Simulation summary

When CsZnSb in P4/nmm is calculated with DFT-r2SCAN, the density is 5.26 g/cm³, the cohesive energy is 2.02 eV/atom and the states at Fermi level is 0.148 per eV per atom.
When Rh2O3 (R-3c) is measured, the density is 8.2 g/cm³ (hexagonal, 298 K). When corundum-type Rh2O3 is calculated with r²SCAN+rVV10, the density is 8.04 g/cm³, the energy above competing phases is 15 meV/atom and the cohesive energy is 4.97 eV/atom.